First-principles data

Calculations on a shorted capacitor of tetragonal (P4mm) PbZr0.5Ti0.5O3 (001) between V(001) electrodes (17 cation planes thick, ending in (Zr,Ti)O2, ordered alloy, bcc V strained to fit the film, abrupt single-domain model, planes counted from the interface that the polarization points away from) with r²SCAN+rVV10 (remark: not checked against measurements; the electrode is strained by up to 5.3%) yield an out-of-plane polar cation-anion offset in cation plane 13 of 0.34 Å, an out-of-plane polar cation-anion offset in cation plane 14 of 0.46 Å, an out-of-plane polar cation-anion offset in cation plane 15 of 0.32 Å, an out-of-plane polar cation-anion offset in cation plane 16 of 0.46 Å and an out-of-plane polar cation-anion offset in cation plane 17 of 0.15 Å.